{"formula": "GaN (P63mc) with Ge on 2.78% of the N sites (1.2×10²¹ cm⁻³)", "case": "periodic array of neutral dopants, at the undoped r2SCAN lattice, no spin-orbit coupling", "xc": "TASK on r2SCAN geometries", "remark": "not checked against measurements", "magnetic moment per dopant atom [Bohr magnetons]": 1, "on-site magnetic moment of germanium [Bohr magnetons]": 0.27, "magnetization on the sites adjacent to Ge [Bohr magnetons]": 0.15}